{"formula": "Mo5S6Se4", "sg": "Cm", "case": "S(Mo)^{0} defect (next to 5 S and 1 Se), 30 atoms per supercell, pure elements as reference", "xc": "rev-vdW-DF2", "remark": "doubtful: it includes the strain energy of another functional's geometry", "E_form [eV]": 5.70}